O$_{12}$Se$_3$W in R$\bar{3}$, #148 by EV93 → computed band gap 1.33 eV
BaBi$_2$Sr$_2$ in P$\bar{3}$m1, #164 by GW (G₀W₀@r2SCAN) → computed band gap 1.18 eV
B$_7$CNb$_4$ in P$\bar{6}$m2, #187 by HSE06 → computed band gap 0.00 eV
Bi$_3$Mn$_2$, slab model of the (0001) surface, ca. 9 Å thick, outermost manganese exchanged for chromium by HSE06 → computed band gap 0.00 eV